First-principles data

- wurtzite ZnO (P63mc), Na on Zn's site next to a vacancy of O, charge 0, spin 1/2, about Cs symmetry, nucleus: Zn with 3 O at 1.93 Å, 3.36 Å from the atom with the most spin: HSE06 (remark: this charge is never the stable one) quadrupole coupling eQVzz/h of ⁶⁷Zn 46.4 MHz, field-gradient asymmetry η 0.03, net spin on the atom (in its Voronoi cell) 0.160 electrons, net s spin on the atom (in its PAW sphere) 0.016 electrons, net p spin on the atom (in its PAW sphere) 0.025 electrons, net d spin on the atom (in its PAW sphere) 0.008 electrons